Task: estimate the r2SCAN+rVV10 result for rutile TiO2 with 1 Al for Ti and 1 interstitial Li in 16 formula units (lowest arrangement found, stress-free, space group Cm) (remark: not checked against measurements; the rutile cell can't hold a distortion that may lower it).
Answer: ⟨Ti–X⟩ bond length 1.945 Å, shortest Ti–ligand distance 1.810 Å, effective number of nearest neighbors around Ti 5.7, largest titanium shift from the ideal position 0.28 Å, ⟨Al–X⟩ bond length 1.912 Å and shortest Al–ligand distance 1.904 Å

Q: What does r2SCAN+rVV10 give for rutile TiO2 with 1 Be for Ti and 1 O vacancy in 16 formula units (lowest arrangement found, stress-free, space group P1) (remark: not checked against measurements; the rutile cell is partly reconstructed; the rutile cell can't hold a distortion that may lower it)?
A: The ⟨Ti–X⟩ bond length is 1.937 Å, the shortest Ti–ligand distance is 1.754 Å, the effective number of nearest neighbors around Ti is 5.6, the largest titanium shift from the ideal position is 0.34 Å, the ⟨Be–X⟩ bond length is 1.640 Å and the shortest Be–ligand distance is 1.592 Å.

Q: What does r2SCAN+rVV10 give for Ga-doped anatase TiO2 with 2 Ga on the Ti sublattice and 2 Li at interstitial sites per 8 f.u. (lowest-energy configuration in the search, zero-stress geometry, symmetry P-1) (remark: not checked against measurements)?
A: The ⟨Ti–X⟩ bond length is 1.954 Å, the effective number of nearest neighbors around Ti is 6, the ⟨Ga–X⟩ bond length is 1.976 Å, the effective number of nearest neighbors around Ga is 6, the ⟨Li–X⟩ bond length is 1.919 Å and the effective number of nearest neighbors around Li is 4.1.

Q: What does r2SCAN+rVV10 give for (Al, Cl) co-doped anatase TiO2 (1 Al_Ti + 1 Cl_O in 16 f.u.) (energetically preferred among sampled configurations, mechanically free, P1 structure) (remark: not checked against measurements)?
A: The ⟨Ti–X⟩ bond length is 1.945 Å, the effective number of nearest neighbors around Ti is 5.8, the ⟨Al–X⟩ bond length is 1.884 Å and the effective number of nearest neighbors around Al is 5.1.

Q: What does r2SCAN+rVV10 give for anatase TiO2:B (2 B replacing Ti, 1 O vacancy, 16-formula-unit cell) (lowest-energy configuration in the search, zero-stress geometry, symmetry P-1) (remark: not checked against measurements)?
A: The ⟨Ti–X⟩ bond length is 1.931 Å, the effective number of nearest neighbors around Ti is 5.6, the ⟨B–X⟩ bond length is 1.372 Å and the effective number of nearest neighbors around B is 3.

Q: What does r2SCAN+rVV10 give for rutile-type TiO2 with 1 substitutional Pb on the Ti sublattice and 1 vacancy on the O sublattice per 12-formula-unit cell (min-energy config. found, stress = 0, SG Pm) (remark: not checked against measurements; the rutile cell is partly reconstructed; the rutile cell can't hold a distortion that may lower it)?
A: The ⟨Ti–X⟩ bond length is 1.935 Å, the shortest Ti–ligand distance is 1.727 Å, the effective number of nearest neighbors around Ti is 5.4, the largest titanium shift from the ideal position is 0.40 Å, the ⟨Pb–X⟩ bond length is 2.294 Å and the shortest Pb–ligand distance is 2.183 Å.

Q: What does r2SCAN+rVV10 give for rutile TiO2 with 4 Ga_Ti and 2 V_O per 8-f.u. cell (energetically preferred among sampled configurations, mechanically free, P1 structure) (remark: not checked against measurements; the rutile cell is probably only metastable)?
A: The ⟨Ti–X⟩ bond length is 1.930 Å, the shortest Ti–ligand distance is 1.752 Å, the effective number of nearest neighbors around Ti is 5.4, the largest titanium shift from the ideal position is 0.30 Å, the ⟨Ga–X⟩ bond length is 1.908 Å and the shortest Ga–ligand distance is 1.833 Å.

Task: estimate the r2SCAN+rVV10 result for anatase TiO2:Sc (2 Sc replacing Ti, 1 O vacancy, 24-formula-unit cell) (stress-free orthorhombic cell (Pmm2), most stable ordering examined) (remark: not checked against measurements).
Answer: ⟨Ti–X⟩ bond length 1.937 Å, shortest Ti–ligand distance 1.748 Å, effective number of nearest neighbors around Ti 5.8, largest titanium shift from the ideal position 0.23 Å, ⟨Sc–X⟩ bond length 2.070 Å and shortest Sc–ligand distance 2.012 Å

Task: estimate the r2SCAN+rVV10 result for rutile-type TiO2 with 1 Hf substituted for Ti per 8 formula units (monoclinic Cm structure, constrained to the RuO2 lattice in the (110) film plane) (remark: not checked against measurements; for one orientation of the dopants; its symmetry isn't settled).
Answer: ⟨Ti–X⟩ bond length 1.959 Å, shortest Ti–ligand distance 1.877 Å, effective number of nearest neighbors around Ti 5.9, largest titanium shift from the ideal position 0.10 Å, ⟨Hf–X⟩ bond length 2.054 Å and shortest Hf–ligand distance 1.998 Å

Q: What does r2SCAN+rVV10 give for the rutile modification of TiO2 (C2/c structure, (111) layer retaining 50% of its full misfit strain on MoO2) (remark: not checked against measurements)?
A: The ⟨Ti–X⟩ bond length is 1.951 Å, the shortest Ti–ligand distance is 1.858 Å, the effective number of nearest neighbors around Ti is 5.7, the largest titanium shift from the ideal position is 0.16 Å and the largest oxygen shift from the ideal position is 0.01 Å.

Task: estimate the r2SCAN+rVV10 result for rutile TiO2 with 1 Hf for Ti in 8 formula units (stress-free, space group C2/m) (remark: not checked against measurements).
Answer: ⟨Ti–X⟩ bond length 1.954 Å, shortest Ti–ligand distance 1.880 Å, effective number of nearest neighbors around Ti 5.8, largest titanium shift from the ideal position 0.14 Å, ⟨Hf–X⟩ bond length 2.057 Å and shortest Hf–ligand distance 2.049 Å

Q: What does r2SCAN+rVV10 give for α-PbO2-type TiO2 with 2 Dy substituted for Ti and 1 O vacancy per 16 formula units (energetically preferred among sampled configurations, mechanically free, P1 structure) (remark: not checked against measurements; the α-PbO2-type cell is partly reconstructed; the α-PbO2-type cell's phonons weren't tested)?
A: The ⟨Ti–X⟩ bond length is 1.924 Å, the effective number of nearest neighbors around Ti is 5.2, the ⟨Dy–X⟩ bond length is 2.310 Å and the effective number of nearest neighbors around Dy is 6.5.